Simulation summary

Formula & Symmetry & Functional & Work function [eV] \\
\hline
tetragonal YCu$_6$Ge$_2$(113) slab & P4/mmm, no. 123 & r²SCAN & 4.2 \\